Simulation summary

When Mn4Al in I4/m is calculated with r²SCAN-L, the theoretical E_gap is 0.00 eV.
We ran HSE03 on InAl₂GaSb₃As in Pm, No. 6 and found that its theoretical E_gap is 0.00 eV.
When Hf2WS5Te in P3m1 is calculated with DFT (LDA), the theoretical E_gap is 0.00 eV.
We ran HISS on Y₂C (diyttrium carbide) in R-3m, No. 166 and found that its theoretical E_gap is 0.00 eV. Experimentally, it has a band gap of 0 eV (metallic, no gap).
We ran DD-PBE0 on K2O in P42/mnm and found that its theoretical E_gap is 2.76 eV.
We ran DFT (PBEsol) on SnGe₄Se₃Te₂ in I4mm, No. 107 (+1% equibiaxial strain in (110)) and found that its theoretical E_gap is 0.21 eV.
When LaCo in P6₃/mmc, No. 194 (-0.5% equibiaxial strain in (0001)) is calculated with DFT (LDA), the theoretical E_gap is 0.00 eV.
We ran HSEsol on RbKNaAgF₆ in F-43m, No. 216 (using the RbKNaCuF₆ cell parameters) and found that its theoretical E_gap is 0.00 eV.
When Pt2In3 in P-3m1 is calculated with WC, the theoretical E_gap is 0.00 eV.
We ran hybrid DFT (HSE06) on SiO2 in Cc (+4.5% shear strain between [010] and [001]) and found that its theoretical E_gap is 7.38 eV. As measured, unstrained SiO2 (phase not stated) has a band gap of 9.0 eV (indirect).
We ran r²SCAN+D3(BJ) on C6N4 in P21/c (+1.6% biaxial strain in the (010) plane) and found that its theoretical E_gap is 2.26 eV.
When Cu2GeSe3 in Fdd2 (at 6 GPa) is calculated with DFT (PBEsol), the theoretical E_gap is 0.00 eV. In experiments on Cu2GeSe3 (diamond type) at ambient pressure, the band gap is 0.8 eV.